Formula & Symmetry & Method & Result \\
\hline
CaLa$_2$Te$_4$ & I$\bar{4}$2d & r2SCAN+rVV10 & ρ 6.13 g/cm^3; formation energy with respect to competing phases 19 meV/atom; cohesion energy 4.83 eV atom⁻¹ \\
Sr$_2$Tl$_5$In & Amm2 & PBEsol & ρ 9.45 g/cm^3; N(E$_F$) 0.54 per eV per atom \\
La4Ac2O6Te3 & I4/mmm & PBEsol & ρ 7.38 g/cm^3 \\
BaLaIn$_2$ & Cmmm & PBE & ρ 6.08 g/cm^3; formation energy with respect to competing phases 12 meV/atom; cohesion energy 3.16 eV atom⁻¹; N(E$_F$) 0.68 per eV per atom \\